{"compound": "amorphous In-Ga-Zn-O (In:Ga:Zn = 2:1:1)", "system": "Zn atom (bonded to 4 O; 3.86 Å from the defect) at an O vacancy holding one H (charge +1; as H on metal; the missing O was bonded to 1 Ga and 2 Zn; nearest metals Ga at 1.9 Å, Zn at 2.0 Å, Zn at 2.8 Å, Zn at 3.0 Å and Zn at 3.3 Å)", "method": "LAK on r2SCAN geometries", "remark": "such values missed their lab check; a learned potential made the glass", "⁶⁷Zn quadrupole coupling constant (C_Q) [MHz]": 25.5}
{"compound": "clean RuAl(110) surface", "system": "surface Ru atom (bonded to H, 6 Al and 4 Ru, and to As of the adsorbate; 0.1 Å above the adsorbate-free surface's top heavy atom; one of 2 alike) beside reacted AsH3 (split into AsH (on Al and Ru) and 2 × H (on Ru)), θ = 1.00 nm⁻²", "method": "RPBE ΔSCF on r2SCAN+rVV10 geometries", "remark": "its lab check passed, but had no case like this; other products may be lower", "Ru 3d5/2 chemical shift referenced to the substrate's own Ru 3d5/2 line [eV]": 0.32}
{"compound": "diamond-cubic germanium", "space_group": "Fd-3m, #227", "system": "migration of the F interstitial, path: the lowest for long-range travel, charge -1", "method": "r2SCAN meta-GGA", "migration energy [eV]": 0.66}
{"compound": "bare WC(0001), ending in W", "system": "etch step NF3(g) → F (on 3 W) + NF2 (on 1 W) (NF3 breaking its N-F bond), 0.88 nm² supercell", "method": "rev-vdW-DF2//r2SCAN+rVV10", "remark": "not checked against measurements", "adsorption energy E_ads prior to reaction, with negative values for exothermic adsorption [eV]": -0.48, "reaction energy from the separated reactants to the product [eV]": -3.93}
{"compound": "the reaction Mo(C6H6)2* + O* → Mo(C6H6)* + cyclo[CH(O)CHCHCHCHCH]* on Mo(110)", "method": "RPBE//rev-vdW-DF2", "remark": "the path may rise further; only an estimate, as no saddle converged", "activation energy relative to the separately adsorbed reactants [eV]": 1.16}
{"compound": "Si(100)-2×1 saturated with one OH and one H per dimer (OH groups aligned on one side of the row)", "system": "band of the rock of CH3 bonded to C (mixed with the N-C stretch of CH2 bonded to C and N; the 2nd highest in wavenumber of 3 such; 3 modes per cell) at the reacting site after the step O-H* + Hf(NEtMe)4 → O-Hf(NEtMe)3* + HNEtMe, 1.2 nm² surface cell", "method": "rev-vdW-DF2", "remark": "not checked against measurements; the product may have lower forms", "I_IR per cell (E ⊥ surface) [km/mol]": 39}
{"compound": "4H-silicon carbide", "system": "complex formed by a N interstitial defect and a N interstitial defect, 4H polytype, charge -1, spin 1/2, about C1 symmetry, nucleus: C with 2 N at 1.38 to 1.40 Å and 2 Si at 1.84 to 1.86 Å, 1.38 Å from the atom with the most spin", "method": "r2SCAN on HSE06 geometries", "remark": "this charge is never the stable one; in a test radical the isotropic part was over 25% off the all-electron value", "¹³C Fermi contact term a [MHz]": -11.9, "anisotropic ¹³C HFC A_aniso (A∥ = A_iso + 2A_aniso) [MHz]": 8.81}
{"compound": "α-cristobalite SiO2(101) with 4.9 single Si-OH groups per nm²", "system": "reaction O-AlCl2* + NH3 → O-AlCl(NH2)* + HCl (co-reactant's ligand exchange; following O-H* + AlCl3 → O-AlCl2* + HCl; the grafted Al is bonded to one O and one OH of the surface), 1.63 nm² supercell", "method": "RPBE//r2SCAN+rVV10", "remark": "r2SCAN+rVV10 missed its lab check on barriers; a higher saddle may lie on the way; no saddle was found", "activation energy from the adsorbed state [eV]": 1.23}
{"compound": "2H-molybdenum disulphide", "space_group": "P63/mmc, #194", "system": "W interstitial defect", "method": "DD-RSH-CAM", "remark": "a lower state may be missing; spin-orbit coupling matters here, and is left out; less sure for a partly filled d or f shell; a charge may not be stable; this method missed its lab check", "(+2/+1) level relative to the valence band maximum [eV]": 0.75, "(+2/+1) level's depth below the conduction band minimum [eV]": 0.71, "(+1/0) level relative to the valence band maximum [eV]": 0.94, "(+1/0) level's depth below the conduction band minimum [eV]": 0.53, "(0/−1) level relative to the valence band maximum [eV]": 1.17, "(0/−1) level's depth below the conduction band minimum [eV]": 0.29}
{"compound": "hexagonal tantalum diboride (TaB2)", "space_group": "P6/mmm, #191", "system": "migration of the H interstitial, tunneling neglected, along the fastest diffusion direction, which lies in the (001) plane", "method": "PBEsol + harmonic transition-state theory on rescaled r2SCAN geometries and vibrations", "remark": "not checked against measurements; the real crystal is probably full of vacancies, unlike this ideal one; most of the impurity would be trapped at vacancies, so a measured diffusivity would be lower", "log10 of the diffusion coefficient in m²/s at 100 °C": -12.5, "log10 of the diffusion coefficient in m²/s at 400 °C": -9.8, "log10 of the diffusion coefficient in m²/s at 800 °C": -8.6, "diffusion E_a (local Arrhenius slope, 400 °C) [eV]": 0.44, "base-10 logarithm of the Arrhenius prefactor for diffusion in m²/s at 400 °C": -6.5}
{"compound": "a 6-atom Sn cluster on bare MgO(100)", "system": "lowest flat-lying form", "method": "r2SCAN+rVV10", "remark": "the flat form isn't level", "minimum Sn-Sn interatomic distance in the cluster [Å]": 2.75, "shortest interatomic distance to O in the surface [Å]": 2.23, "total Bader charge of the cluster [e]": -0.20, "m_s of the cluster (Hirshfeld, net) [μB]": 0.0, "E_adh, frozen free-cluster reference (positive = bound) [eV]": 2.59}
{"compound": "F on O's site in amorphous In-Ga oxide (In:Ga = 1:1)", "system": "at an O site originally bonded to Ga at 1.88 Å, Ga at 1.90 Å, In at 2.18 Å", "method": "HSE06 (relaxed in HSE06)", "remark": "a learned potential made the glass; not checked against measurements; one site in one model; may include the glass's own relaxation", "(+1/−1) level's depth below the conduction band minimum [eV]": -0.62}
{"compound": "amorphous SiCN:H dielectric whose H atomic fraction is 21% (represented by Si46N32C26H28)", "system": "reaction Si-C + H2O → Si-OH + H-C of one molecule with one Si-C bond, at one 1.92 Å Si–C linkage selected for a low-energy saddle point, target Si bonded to 2 N and 2 C, leaving C to 1 H and 3 Si, with Si–C–X angles of 84°, 111° and 113°", "method": "PBE0-D3(BJ) on r2SCAN+rVV10 geometries", "remark": "the same calculation in r2SCAN+rVV10 missed its lab check on reaction energies; the glass is a bond-switching model; this glass's gap and easiest reactions may be those of defects; counted from a lower form of the glass", "reaction energy relative to the gas-phase molecule and the pristine glass (negative = exothermic) [eV]": -1.72}
{"compound": "amorphous HfO2 film surface with an areal OH density of 6.7/nm²", "system": "reaction Hf(NMe2)4 → HfC8H24N4(H)* (in which the surface's O-H bond parts, with what it took from the surface in brackets; Hf(NMe2)4 = tetrakis(dimethylamido)hafnium) at a full inhibitor layer of hexanethiol (bound by HexSH + OH* → C6H13S* + H2O; 4.2 per nm²), A = 1.19 nm², P = 10 Pa", "method": "transition-state theory on rev-vdW-DF2//r2SCAN+rVV10", "remark": "not checked against measurements; one patch of a glass that a learned potential made; other bonds change too; with estimated vibrations", "lg(k_rev/s⁻¹), T = 250 °C": 0.2}
{"compound": "HCN_ad → CN_ad + H_ad on Al-terminated γ-TiAl (110)", "method": "harmonic transition-state theory on rev-vdW-DF2", "remark": "this method missed its lab check on barriers", "log10 of the forward rate constant in s⁻¹ at 200 °C": 3.8, "log10 of the forward rate constant in s⁻¹ at 300 °C": 5.5, "log10 of the forward rate constant in s⁻¹ at 400 °C": 6.7, "base-10 logarithm of the per-site reverse rate constant in s⁻¹ at 300 °C and unit coverages": 5.1, "log10 of the fraction of gas-phase collisions with the surface that lead to reaction at 300 °C": 0.0}
{"compound": "beta-silicon nitride", "space_group": "P63/m, #176", "system": "O-on-N substitution, charge -2, spin 1/2, on the N site with 3 Si at a mean 1.74 Å, about C1 symmetry, nucleus: Si with 3 N at 1.80 to 1.84 Å, 2.72 Å from the atom with the most spin", "method": "HSE06 hybrid DFT", "remark": "this charge is never the stable one; the isotropic part lacks core polarization", "eigenvalue of A(²⁹Si) closest to zero [MHz]": 102, "intermediate-magnitude principal value of the ²⁹Si hyperfine tensor [MHz]": 147, "largest-magnitude principal component of A(²⁹Si) [MHz]": 157}
{"compound": "AlN(10-10), with one NH2 on each top Al and one H on each top N", "system": "reaction N-AlMe(OiPr)* + NH3 → N-Al(NH2)(OiPr)* + CH4 (co-reactant's ligand exchange; following N-H* + AlMe2(OiPr) → N-AlMe(OiPr)* + CH4; the grafted Al is bonded to one N and one NH2 of the surface), 0.93 nm² cell", "method": "RPBE//r2SCAN+rVV10", "remark": "r2SCAN+rVV10 missed its lab check on barriers; a lower path may exist", "activation energy from the adsorbed state [eV]": 2.12, "transition state energy with respect to the isolated reactants [eV]": 2.10, "reverse barrier from the adsorbed products [eV]": 2.78}
{"compound": "amorphous In-Ga-Zn-O (In:Ga:Zn = 2:1:3)", "system": "O atom (bonded to 1 In, 1 Ga and 2 Zn; 3.06 Å from the defect) at interstitial H (charge -1; as H on metal; nearest metals Zn at 1.6 Å, Zn at 1.9 Å, Zn at 2.8 Å, Zn at 3.0 Å and In at 3.1 Å)", "method": "r2SCAN meta-GGA", "remark": "such values missed their lab check; a learned potential made the glass; the structure isn't a minimum in HSE06; usually not the lowest form at this charge", "C_Q(¹⁷O) [MHz]": -2.57, "EFG asymmetry parameter η": 0.43}
{"compound": "a-InGaZnO4 (cooling rate 270 K/ps)", "system": "In atom (bonded to 6 O; 3.93 Å from the defect) at an O vacancy (charge 0; the missing O was bonded to 2 In and 2 Zn; nearest metals Zn at 1.7 Å, In at 1.9 Å, In at 2.1 Å, Zn at 2.6 Å and Zn at 3.2 Å)", "method": "LAK on r2SCAN geometries", "remark": "such values missed their lab check, which had only other elements; a learned potential made the glass", "C_Q(¹¹⁵In) [MHz]": -159}
{"compound": "rhombohedral LN (LiNbO3)", "space_group": "R3c, #161", "system": "LiNbO3-type phase, stretched in the [2-1-10] direction under uniaxial stress conditions", "method": "HSE06 on r2SCAN geometries", "remark": "the same calculation in r2SCAN missed its lab check", "ideal tensile strength estimated at the r2SCAN peak strain [GPa]": 8.98}
{"compound": "InF3 (01-12) surface", "system": "reaction In(NMe2)* + F* + HNMe2(g) → In(NMe2)2* + HF(g) at a top In atom (originally bonded to 6 F), 1.17 nm² supercell", "method": "HSE06-D3(BJ)//r2SCAN+rVV10", "remark": "not checked against measurements", "reaction energy of the ligand's uptake [eV]": 0.79}
{"compound": "CuAu-type In0.5Ga0.5As", "system": "complex formed by a H interstitial defect and a C-on-As substitution, ordered phase of the alloy, minimum-energy defect configuration at each q", "method": "HSE06 hybrid DFT", "remark": "not checked against measurements", "Ω_rel at q = 0 [Å^3]": -10.3, "formation energy sensitivity to equibiaxial tensile strain in the (001) plane for the defect with charge 0, ∂E_form/∂ε [meV/%]": 22, "min. dE_f/dε over orientations (uniaxial stress ∥ [100], tetragonal cell, tensile ε > 0, q = 0) [meV/%]": -19, "max ∂E_form/∂ε for uniaxial stress along tetragonal [100], tension positive, maximum taken over orientations, charge state q = 0 [meV/%]": 40}
{"compound": "diamond (carbon)", "system": "substitutional K", "method": "r2SCAN with HSE06 band edges", "remark": "the host's gap may be too narrow", "(+1/0) level relative to the valence band maximum [eV]": 2.27, "(+1/0) level's depth below the conduction band minimum [eV]": 3.03, "(0/−1) level relative to the valence band maximum [eV]": 3.25, "(0/−1) level's depth below the conduction band minimum [eV]": 2.05, "(−1/−2) level relative to the valence band maximum [eV]": 4.38, "(−1/−2) level's depth below the conduction band minimum [eV]": 0.92}
{"compound": "gas-phase dissociation SnMe3F⁻ → SnMe2F + CH3⁻", "method": "ωB97M-V//ωB97X-D3(BJ)", "remark": "not checked against measurements; the ion is at best metastable; a dipole-bound anion wouldn't show in this basis", "E_diss at 0 K [eV]": 2.71}